## HCOOH* dissociation to COOH* and H* on the PhEt-covered Mo(110) surface (1.7 PhEt/nm²), 1.75 nm² cell, PhEt: ethylbenzene
harmonic transition-state theory on RPBE//rev-vdW-DF2 results
remark: the barrier may be too high, as the path starts above the reactants' lowest state; the search may have missed a lower arrangement of the layer
log10 of the forward rate coefficient in s⁻¹ at 200 °C: 12.4
log10 of the forward rate coefficient in s⁻¹ at 300 °C: 12.6
log10 of the forward rate coefficient in s⁻¹ at 400 °C: 12.8
log₁₀(k_−1/s⁻¹), reverse step, per site with θ = 1 for each reacting adsorbate, T = 300 °C: 5.3